Compound; Symmetry; System; Functional; Result
PdCo7Si4; No. 25; -; PET-OMat-S (machine-learned potential); enthalpy of formation -0.37 eV/atom
WTe2; -; sheet; LAK; conduction band minimum below the vacuum level 3.59 eV